DFT results

formula & symmetry & case & functional & remark & result \\
\hline
cubic wolfram & Im$\bar{3}$m & isolated 2.92 nm thick (110) slab, 13 atomic layers & PBEsol on rescaled r²SCAN geometries & not checked against measurements & E − E$_{bulk}$ per atom at 0 K 0.242 eV/atom; excess energy per unit nominal surface area at 0 K 3.58 J/m² \\
hexagonal vanadium disilicide & P6$_{2}$22 & isolated [2$\bar{1}$$\bar{1}$0] nanowire with a diameter of 0.65 nm, made, 12 atoms per repeat, as V4Si8 & DFT (r2SCAN) & not checked against measurements; partly reconstructed from the ideal cut; magnetic here, unlike the bulk, perhaps spuriously & E − E$_{bulk}$ per atom at 0 K 1.018 eV/atom; excess energy per unit nominal surface area at 0 K 2.12 J/m² \\
CuAl2 & I4/mcm & free-standing 1 nm diameter [100] nanowire, 33 atoms per repeat, as Al22Cu11 & DFT (r2SCAN) & not checked against measurements; partly reconstructed from the ideal cut & E − E$_{bulk}$ per atom at 0 K 0.515 eV/atom; excess energy per unit nominal surface area at 0 K 1.44 J/m² \\
cubic platinum & Fm$\bar{3}$m & isolated 4.98 nm thick (111) slab, 22 atomic layers & r²SCAN on rescaled PBEsol geometries & not checked against measurements & E − E$_{bulk}$ per atom at 0 K 0.064 eV/atom; excess energy per unit nominal surface area at 0 K 1.66 J/m² \\
cubic AlIr & Pm$\bar{3}$m & isolated 3.14 nm thick (100) slab, 21 atomic layers, both faces Al-terminated & RPBE on rescaled r²SCAN geometries & not checked against measurements & E − E$_{bulk}$ per atom (0 K, μ of excess atoms set to that of metallic Al) 0.081 eV/atom; excess energy per unit nominal surface area at 0 K with metallic aluminum as the reference for surplus atoms 1.49 J/m² \\
Cu & Fm-3m & free-standing 0.63 nm diameter [110] nanowire, 7 atoms per repeat & RPBE on rescaled r²SCAN geometries & not checked against measurements & E − E$_{bulk}$ per atom at 0 K 0.630 eV/atom; excess energy per unit nominal surface area at 0 K 1.33 J/m² \\
NiAl & Pm-3m & free-standing 1.86 nm thick (100) film, 13 atomic layers, both faces Al-terminated & PBEsol on rescaled r²SCAN geometries & not checked against measurements & E − E$_{bulk}$ per atom (0 K, μ of excess atoms set to that of metallic Al) 0.119 eV/atom; excess energy per unit nominal surface area at 0 K with metallic aluminum as the reference for surplus atoms 1.51 J/m² \\
cubic cobalt metal & Fm$\bar{3}$m & isolated [110] nanowire with a diameter of 0.46 nm, made, 4 atoms per repeat & DFT-PBEsol & not checked against measurements & E − E$_{bulk}$ per atom at 0 K 1.654 eV/atom; excess energy per unit nominal surface area at 0 K 2.97 J/m² \\
cubic metallic rhodium & Fm$\bar{3}$m & isolated 2.2 nm thick (111) slab, 10 atomic layers & DFT (r2SCAN) & not checked against measurements; magnetic here, unlike the bulk, perhaps spuriously & E − E$_{bulk}$ per atom at 0 K 0.174 eV/atom; excess energy per unit nominal surface area at 0 K 2.22 J/m² \\
cubic zirconium(III) nitride & Fm$\bar{3}$m & isolated 0.4 nm thick (111) slab, 3 atomic layers, both faces Zr-terminated & DFT (r2SCAN) & not checked against measurements; magnetic here, unlike the bulk, perhaps spuriously & E − E$_{bulk}$ per atom (0 K, μ of excess atoms set to that of metallic Zr) 0.682 eV/atom; excess energy per unit nominal surface area at 0 K with metallic zirconium as the reference for surplus atoms 1.80 J/m² \\
cubic AlPt & P2$_{1}$3 & isolated [110] nanowire with a diameter of 1.5 nm, made, 84 atoms per repeat, as Al42Pt42 & DFT (r2SCAN) & not checked against measurements; magnetic here, unlike the bulk, perhaps spuriously & E − E$_{bulk}$ per atom at 0 K 0.490 eV/atom; excess energy per unit nominal surface area at 0 K 2.03 J/m² \\
tetragonal moly disilicide & I4/mmm & isolated [001] nanowire with a diameter of 0.44 nm, made, 9 atoms per repeat, as Mo3Si6 & RPBE on rescaled r²SCAN geometries & not checked against measurements; partly reconstructed from the ideal cut & E − E$_{bulk}$ per atom at 0 K 1.485 eV/atom; excess energy per unit nominal surface area at 0 K 1.94 J/m² \\
cubic ruthenium monosilicide & Pm$\bar{3}$m & isolated [111] nanowire with a diameter of 0.43 nm, made, 6 atoms per repeat, as Ru3Si3 & DFT (r2SCAN) & not checked against measurements; magnetic here, unlike the bulk, perhaps spuriously & E − E$_{bulk}$ per atom at 0 K 1.718 eV/atom; excess energy per unit nominal surface area at 0 K 2.40 J/m² \\
cubic molybdenum & Im$\bar{3}$m & isolated [100] nanowire with a diameter of 0.44 nm, made, 3 atoms per repeat & PBEsol on rescaled r²SCAN geometries & not checked against measurements; partly reconstructed from the ideal cut & E − E$_{bulk}$ per atom at 0 K 2.987 eV/atom; excess energy per unit nominal surface area at 0 K 3.38 J/m² \\
hexagonal elemental ruthenium & P6$_{3}$/mmc & isolated 2.35 nm thick (0001) slab, 11 atomic layers & RPBE on rescaled r²SCAN geometries & not checked against measurements & E − E$_{bulk}$ per atom at 0 K 0.177 eV/atom; excess energy per unit nominal surface area at 0 K 2.40 J/m² \\
hexagonal dipalladium silicide & P$\bar{6}$2m & isolated 0.9 nm thick (0001) slab, 5 atomic layers, both faces Pd/Si-terminated and cut 1.75 Å above the next Pd/Si layer & PBEsol on rescaled r²SCAN geometries & not checked against measurements & per-atom excess energy E$_{exc}$ vs. bulk (0 K, extra atoms vs. diamond Si) 0.306 eV/atom; nominal-area surface energy γ (0 K, excess atoms at the chemical potential of bulk Si in the diamond structure) 1.57 J/m² \\
cubic ruthenium monoaluminide & Pm$\bar{3}$m & isolated 2.95 nm thick (110) slab, 14 atomic layers & RPBE on rescaled r²SCAN geometries & not checked against measurements & E − E$_{bulk}$ per atom at 0 K 0.119 eV/atom; excess energy per unit nominal surface area at 0 K 2.07 J/m² \\
NiSi2 & Fm-3m & free-standing 4.97 nm thick (111) film, 48 atomic layers, both faces Si-terminated and cut 0.78 Å above the next Ni layer & DFT (r2SCAN) & not checked against measurements & E − E$_{bulk}$ per atom at 0 K 0.037 eV/atom; excess energy per unit nominal surface area at 0 K 1.14 J/m² \\
TiN & Fm-3m & free-standing 0.45 nm thick (110) film, 3 atomic layers & PBEsol on rescaled r²SCAN geometries & not checked against measurements & E − E$_{bulk}$ per atom at 0 K 0.815 eV/atom; excess energy per unit nominal surface area at 0 K 3.13 J/m² \\
cubic cobalt monosilicide & P2$_{1}$3 & isolated [111] nanowire with a diameter of 0.98 nm, made, 54 atoms per repeat, as Co27Si27 & DFT (r2SCAN) & not checked against measurements; partly reconstructed from the ideal cut; magnetic here, unlike the bulk, perhaps spuriously & E − E$_{bulk}$ per atom at 0 K 0.670 eV/atom; excess energy per unit nominal surface area at 0 K 2.49 J/m² \\
tetragonal dimolybdenum nitride & I4$_{1}$/amd & isolated 0.43 nm thick (100) slab, 2 atomic layers & PBEsol on rescaled r²SCAN geometries & not checked against measurements & E − E$_{bulk}$ per atom at 0 K 0.752 eV/atom; excess energy per unit nominal surface area at 0 K 2.17 J/m² \\
cubic metallic silver & Fm$\bar{3}$m & isolated [111] nanowire with a diameter of 0.47 nm, made, 7 atoms per repeat & DFT (r2SCAN) & not checked against measurements; magnetic here, unlike the bulk, perhaps spuriously & E − E$_{bulk}$ per atom at 0 K 1.149 eV/atom; excess energy per unit nominal surface area at 0 K 1.24 J/m² \\
Al3Sc & Pm-3m & free-standing 0.55 nm diameter [110] nanowire, 8 atoms per repeat, as Al6Sc2 & DFT (r2SCAN) & not checked against measurements & E − E$_{bulk}$ per atom at 0 K 1.160 eV/atom; excess energy per unit nominal surface area at 0 K 1.49 J/m² \\
hexagonal molybdenum monophosphide & P$\bar{6}$m2 & isolated 4.93 nm thick (0001) slab, 31 atomic layers, both faces Mo-terminated & DFT (r2SCAN) & not checked against measurements & E − E$_{bulk}$ per atom (0 K, μ of excess atoms set to that of metallic Mo) 0.122 eV/atom; excess energy per unit nominal surface area at 0 K with metallic molybdenum as the reference for surplus atoms 3.33 J/m² \\